1. CaU2O2Cl10 (P-1): r2SCAN+rVV10 net magnetic moment μ 0.00 μB per atom
2. CsZr2I5 (P-1): r2SCAN+rVV10 net magnetic moment μ 0.00 μB per atom